formula & system & theory & remark & E_removal (easiest site found, any ligands from the surface) [eV] \\
\hline
initially unpassivated 4H-SiC(11-20) with 14.9 nm⁻² adsorbed F & removal of one surface atom as CF4(g), 1.07 nm² supercell & RPBE//r2SCAN+rVV10 & not checked against measurements; a rebuilt layer, which a real surface needn't reach; an upper bound & 4.70 \\
initially bare bixbyite Y2O3(111), after replacing 3.1 O per nm² by 2 Cl each & removal of one surface atom as YCl3(g), 1.94 nm² cell & RPBE//r2SCAN+rVV10 & not checked against measurements; a rebuilt layer, which a real surface needn't reach; an upper bound & 5.01 \\
copper (100) surface, bare before adsorption, with 15.8 × 10¹⁴ F atoms/cm² adsorbed & removal of one surface atom as CuF(g), 1.01 nm² supercell & RPBE//r2SCAN+rVV10 & not checked against measurements; a rebuilt layer, which a real surface needn't reach; an upper bound & 1.70 \\
rhodium (111) surface, bare before adsorption, with 12.1 × 10¹⁴ F atoms/cm² adsorbed & removal of one surface atom as RhF3(g), 0.75 nm² supercell & r2SCAN+rVV10 & not checked against measurements; a rebuilt layer, which a real surface needn't reach; an upper bound; r2SCAN+rVV10's magnetism here may be an artefact & 3.39 \\
initially bare monoclinic WO3(001), after adsorbing 2.8 HBr per nm² & removal of one surface atom as WO2Br2(g), 1.08 nm² cell & RPBE//r2SCAN+rVV10 & not checked against measurements; an upper bound & 0.82 \\
rearranged bare (0001) surface of β-Si3N4 after bromine replaces 2.0 nitrogen atoms per square nanometer in a ratio of 3 Br to one N & removal of one surface atom as SiBr4(g), 1.50 nm² supercell & RPBE//r2SCAN+rVV10 & not checked against measurements; a rebuilt layer, which a real surface needn't reach; an upper bound & 6.88 \\
hydroxylated α-Al2O3(1-102), with 4.1 terminal OH and 4.1 bridging OH per nm², after adsorbing 3.3 HCl per nm² & removal of one surface atom as AlCl3(g), 1.22 nm² supercell & rev-vdW-DF2//r2SCAN+rVV10 & not checked against measurements; an upper bound; the starting surface has a lower form & 5.50 \\
silver (111) surface, bare before adsorption, with 6.9 × 10¹⁴ F atoms/cm² adsorbed & removal of one surface atom as Ag(g), 0.86 nm² supercell & RPBE//r2SCAN+rVV10 & not checked against measurements; an upper bound & 1.93 \\
initially bare anatase TiO2(101), after adsorbing 7.8 HCl per nm² & removal of one surface atom as H2O(g), 1.16 nm² cell & RPBE//r2SCAN+rVV10 & not checked against measurements; a rebuilt layer, which a real surface needn't reach; an upper bound & 0.39 \\
monolayer MoS2 with 8.6 × 10¹⁴ cm⁻² of adsorbed chlorine & removal of one surface atom as MoCl5(g), 1.40 nm² supercell & r2SCAN+rVV10 & not checked against measurements; a rebuilt layer, which a real surface needn't reach; an upper bound; its electronic state is in doubt & 1.14 \\
initially bare AlN(10-10) surface at HCl coverage of 9.7 nm⁻² & removal of one surface atom as NH3(g), 0.93 nm² supercell & HSE06//r2SCAN+rVV10 & not checked against measurements; a rebuilt layer, which a real surface needn't reach; an upper bound & 4.48 \\
initially bare Au(111), after adsorbing 27.5 F per nm² & removal of one surface atom as AuF3(g), 0.87 nm² cell & rev-vdW-DF2//r2SCAN+rVV10 & not checked against measurements; a rebuilt layer, which a real surface needn't reach; an upper bound & 2.40 \\
tetragonal SrTiO3(001) surface with TiO2 termination, bare to begin with, plus 7.4 adsorbed HF per nm² & removal of one surface atom as SrF2(g), 1.21 nm² supercell & RPBE//r2SCAN+rVV10 & not checked against measurements; a rebuilt layer, which a real surface needn't reach; an upper bound & 3.00 \\
initially bare Si-Co-Si-trilayer-terminated CoSi2(111) after adsorption of 8.2 Br per nm² & removal of one surface atom as CoBr3(g), 1.10 nm² supercell & rev-vdW-DF2//r2SCAN+rVV10 & not checked against measurements; an upper bound & 6.31 \\
O-covered InP(110) at a coverage of 12.2 O atoms/nm², starting from the clean surface & removal of one surface atom as In(g), 1.47 nm² supercell & rev-vdW-DF2//r2SCAN+rVV10 & not checked against measurements; a rebuilt layer, which a real surface needn't reach; an upper bound & 4.32 \\
diamond(111), with one H on each top C atom, after replacing 1.1 H per nm² by Cl & removal of one surface atom as CCl(g), 0.88 nm² supercell & rev-vdW-DF2//r2SCAN+rVV10 & not checked against measurements; an upper bound & 9.94 \\
niobium (110) surface, bare before adsorption, with 13.0 × 10¹⁴ N atoms/cm² adsorbed & removal of one surface atom as Nb(g), 0.92 nm² supercell & r2SCAN+rVV10 & not checked against measurements; a rebuilt layer, which a real surface needn't reach; an upper bound & 8.34 \\